DFT results

InRhZrMg (F-43m); PET-MAD-S 1.6 (machine-learned potential); polycrystalline longitudinal sound velocity 4.705 km/s; aggregate shear-wave velocity V_S 2.283 km/s; θ_D from the mean sound velocity 290.9 K
Yb3Ag2HgGe3 (Amm2); GGA-PBEsol; polycrystalline longitudinal sound velocity 3.520 km/s; aggregate shear-wave velocity V_S 1.942 km/s; θ_D from the mean sound velocity 235.8 K
FeTaZr2 (P4mm); GGA-PBEsol; polycrystalline longitudinal sound velocity 4.509 km/s; aggregate shear-wave velocity V_S 2.157 km/s; θ_D from the mean sound velocity 276.8 K
Li3TeF (Pm-3m); PET-MAD-S 1.6 (machine-learned potential); polycrystalline longitudinal sound velocity 4.732 km/s; aggregate shear-wave velocity V_S 2.947 km/s; θ_D from the mean sound velocity 393.9 K